First-principles data

CCSD(T)//ωB97X-D3(BJ) predicts that the gas-phase dissociative electron attachment e⁻ + TaEtCl4 → TaEtCl3 + Cl⁻ (remark: not checked against measurements) has a thermodynamic energy threshold E_thr at 0 K of 0.34 eV.

B2GP-PLYP-D3(BJ)//ωB97X-D3(BJ) predicts that the gas-phase electron-impact dissociative ionization Y(NCO)3 + e⁻ → NCO⁺ + Y(NCO)2 + 2e⁻ (remark: not checked against measurements) has a thermodynamic energy threshold E_thr at 0 K of 17.10 eV.

B2GP-PLYP-D3(BJ)//ωB97X-D3(BJ) predicts that the gas-phase dissociative ionization e⁻ + Pt(MeCp)HMe2 → Pt(MeCp)HMe⁺ + CH3 + 2 e⁻ (remark: not checked against measurements) has a thermodynamic energy threshold E_thr at 0 K of 9.14 eV.

B2GP-PLYP-D3(BJ)//ωB97X-D3(BJ) gives the gas-phase ion-pair formation e⁻ + Co(MeCp)(C4H6) → Co(MeCp)⁻ + 1,3-C4H6⁺ + e⁻ (ligand: butadiene) (remark: not checked against measurements; the double hybrid and the other functionals disagree) a thermodynamic energy threshold E_thr at 0 K of 11.54 eV.

CCSD(T)//ωB97X-D3(BJ) predicts that the gas-phase ion-pair formation e⁻ + SbPhCl2 → SbCl2⁻ + Ph⁺ + e⁻ (remark: not checked against measurements; a ground state's spin is unsure) has a thermodynamic energy threshold E_thr at 0 K of 9.31 eV.

ωB97M-V//ωB97X-D3(BJ) gives the gas-phase dissociative ionization e⁻ + NiH(iPr-amd) → Ni(iPr-amd)⁺ + H + 2 e⁻ (iPr-amd: N,N'-diisopropylacetamidinato) (remark: not checked against measurements) a thermodynamic energy threshold E_thr at 0 K of 8.90 eV.

B2GP-PLYP-D3(BJ)//ωB97X-D3(BJ) gives the gas-phase ion-pair formation e⁻ + Si(GeH3)(NMe2)3 → Si(NMe2)3⁺ + GeH3⁻ + e⁻ (remark: not checked against measurements) a thermodynamic energy threshold E_thr at 0 K of 6.54 eV.

CCSD(T)//ωB97X-D3(BJ) predicts that the gas-phase dissociative electron attachment e⁻ + PCl2(NHtBu) → PCl2⁻ + NHtBu (remark: not checked against measurements) has a thermodynamic energy threshold E_thr at 0 K of 1.70 eV.

r²SCAN-D4//ωB97X-D3(BJ) gives the gas-phase dissociative electron attachment e⁻ + Cr(CO)5(SMe2) → Cr(CO)4(SMe2)⁻ + CO (remark: not checked against measurements) a thermodynamic energy threshold E_thr at 0 K of 0.13 eV.

CCSD(T)//ωB97X-D3(BJ) predicts that the gas-phase dissociative electron attachment e⁻ + SiMe3(OiPr) → SiMe3 + OiPr⁻ (remark: not checked against measurements) has a thermodynamic energy threshold E_thr at 0 K of 3.37 eV.

ωB97M-V//ωB97X-D3(BJ) gives the gas-phase dissociative electron attachment e⁻ + CoCp(C2Me2) → CoCp⁻ + MeC≡CMe (C2Me2: 2-butyne) (remark: not checked against measurements; a ground state's spin is unsure; a structure keeps a stray imaginary mode) a thermodynamic energy threshold E_thr at 0 K of 1.25 eV.

CCSD(T)//ωB97X-D3(BJ) gives the gas-phase dissociative ionization e⁻ + InMe2(NEtMe) → InMe2⁺ + NEtMe + 2 e⁻ (remark: not checked against measurements) a thermodynamic energy threshold E_thr at 0 K of 8.65 eV.

r²SCAN-D4//ωB97X-D3(BJ) predicts that the gas-phase dissociative ionization e⁻ + Cu(acac)(NMe3) → Cu(NMe3)⁺ + acac + 2 e⁻ (acac: acetylacetonato) (remark: not checked against measurements) has a thermodynamic energy threshold E_thr at 0 K of 9.89 eV.

B2GP-PLYP-D3(BJ)//ωB97X-D3(BJ) gives the gas-phase dissociative electron attachment e⁻ + Cu(OH)(iPr-amd) → Cu(OH)⁻ + iPr-amd (iPr-amd: N,N'-diisopropylacetamidinato) (remark: not checked against measurements) a thermodynamic energy threshold E_thr at 0 K of 1.42 eV.

ωB97M-V//ωB97X-D3(BJ) gives the gas-phase dissociative ionization e⁻ + ZrF(NMe2) → ZrF + NMe2⁺ (rearranged) + 2 e⁻ (remark: not checked against measurements; a ground state's spin is unsure) a thermodynamic energy threshold E_thr at 0 K of 9.42 eV.

PBE0-D3(BJ)//ωB97X-D3(BJ) gives the gas-phase ion-pair formation e⁻ + Ti(NCO)(NMe2)3 → Ti(NMe2)3⁺ + NCO⁻ + e⁻ (remark: not checked against measurements) a thermodynamic energy threshold E_thr at 0 K of 7.09 eV.

CCSD(T)//ωB97X-D3(BJ) gives the gas-phase electron-impact dissociative ionization Co(SiH3)(CO)3 + e⁻ → SiH3⁺ + Co(CO)3 + 2e⁻ (remark: not checked against measurements; some of this molecule's thresholds have a large triples correction; spin-contaminated) a thermodynamic energy threshold E_thr at 0 K of 10.79 eV.

ωB97M-V//ωB97X-D3(BJ) gives the gas-phase dissociative electron attachment e⁻ + PtMe2(PMe3) → PtMe2⁻ + PMe3 (remark: not checked against measurements) a thermodynamic energy threshold E_thr at 0 K of 0.79 eV.

r²SCAN-D4//ωB97X-D3(BJ) gives the gas-phase dissociative ionization e⁻ + NiMe2(tmeda) → NiMe2 + tmeda⁺ + 2 e⁻ (tmeda: tetramethylethylenediamine) (remark: not checked against measurements; a ground state's spin is unsure) a thermodynamic energy threshold E_thr at 0 K of 8.63 eV.

PBE0-D3(BJ)//ωB97X-D3(BJ) predicts that the gas-phase dissociative ionization e⁻ + ScCl3(PMe3) → ScCl3⁺ + PMe3 + 2 e⁻ (remark: not checked against measurements) has a thermodynamic energy threshold E_thr at 0 K of 12.39 eV.

PBE0-D3(BJ)//ωB97X-D3(BJ) gives the gas-phase dissociative ionization e⁻ + Co(CF3)(CO)3 → Co(CO)3 + CF3⁺ + 2 e⁻ (remark: not checked against measurements; the double hybrid and the other functionals disagree; a ground state's spin is unsure) a thermodynamic energy threshold E_thr at 0 K of 10.88 eV.

CCSD(T)//ωB97X-D3(BJ) gives the gas-phase dissociative ionization e⁻ + Y(OH)(OEt)2 → Y(OEt)2 + OH⁺ + 2 e⁻ (remark: not checked against measurements) a thermodynamic energy threshold E_thr at 0 K of 18.22 eV.

r²SCAN-D4//ωB97X-D3(BJ) gives the gas-phase dissociative electron attachment e⁻ + CrO2(OH)(OtBu) → CrO2(OtBu) + OH⁻ (remark: not checked against measurements; the double hybrid and the other functionals disagree) a thermodynamic energy threshold E_thr at 0 K of 2.18 eV.

r²SCAN-D4//ωB97X-D3(BJ) predicts that the gas-phase dissociative ionization e⁻ + IrCp(CO)(thf) → IrCp(CO) + THF⁺ + 2 e⁻ (thf: tetrahydrofuran) (remark: not checked against measurements; a ground state's spin is unsure) has a thermodynamic energy threshold E_thr at 0 K of 9.98 eV.

CCSD(T)//ωB97X-D3(BJ) gives the gas-phase ion-pair formation e⁻ + SePhCl → SePh⁺ + Cl⁻ + e⁻ (remark: not checked against measurements) a thermodynamic energy threshold E_thr at 0 K of 7.26 eV.

r²SCAN-D4//ωB97X-D3(BJ) predicts that the electron-impact appearance of AsCl2⁺ from gaseous AsCl2(hmds), with neutral hmds and 2 e⁻ as co-products (hmds: bis(trimethylsilyl)amido) (remark: not checked against measurements) has a thermodynamic energy threshold E_thr at 0 K of 11.60 eV.

ωB97M-V//ωB97X-D3(BJ) predicts that the gas-phase dissociative ionization e⁻ + Ru(CO)(tBu-dad) → Ru(CO) + tBu-dad⁺ + 2 e⁻ (tBu-dad: 1,4-di-tert-butyl-1,4-diazabutadiene) (remark: not checked against measurements; a ground state's spin is unsure) has a thermodynamic energy threshold E_thr at 0 K of 10.79 eV.

PBE0-D3(BJ)//ωB97X-D3(BJ) gives the gas-phase ion-pair formation e⁻ + TeMePh → TePh⁻ + CH3⁺ + e⁻ (remark: not checked against measurements) a thermodynamic energy threshold E_thr at 0 K of 10.10 eV.

ωB97M-V//ωB97X-D3(BJ) predicts that the gas-phase dissociative ionization e⁻ + V(NMe2)2 → V(NMe2) + NMe2⁺ (rearranged) + 2 e⁻ (remark: not checked against measurements) has a thermodynamic energy threshold E_thr at 0 K of 8.92 eV.

PBE0-D3(BJ)//ωB97X-D3(BJ) gives the gas-phase ion-pair formation e⁻ + Zr(NCO)(NMe2)3 → Zr(NCO)(NMe2)2⁻ + NMe2⁺ (rearranged) + e⁻ (remark: not checked against measurements) a thermodynamic energy threshold E_thr at 0 K of 9.24 eV.

ωB97M-V//ωB97X-D3(BJ) predicts that the gas-phase dissociative ionization e⁻ + LaH(tBu)2 → LaH(tBu) + tBu⁺ + 2 e⁻ (remark: not checked against measurements) has a thermodynamic energy threshold E_thr at 0 K of 9.12 eV.

ωB97M-V//ωB97X-D3(BJ) gives the gas-phase dissociative ionization e⁻ + PH2(hmds) → PH(hmds)⁺ + H + 2 e⁻ (hmds: bis(trimethylsilyl)amido) (remark: not checked against measurements) a thermodynamic energy threshold E_thr at 0 K of 9.54 eV.